First-principles data

formula  case  theory  remark  result
N vacancy close to the Si3N4/GaN interface for the two polar orientations of GaN  3.9 Å into the GaN from its (0001) gallium-face interface with Si3N4 (interface 1)  TASK  one site in one model; one charge is only metastable; the same calculation in HSE06 missed its lab check  ε(+3/+1) − E_VBM, GaN -0.05 eV; ε(+2/+1) − E_VBM, GaN -0.14 eV
complex of one oxygen vacancy and 2 fluorine atoms near the interface of SiO2 on GaN(1-100)  0.7 Å from interface 1 on the amorphous SiO2 side  TASK  one site in one model; the same calculation in HSE06 missed its lab check  ε(+1/0) − E_VBM, GaN 0.50 eV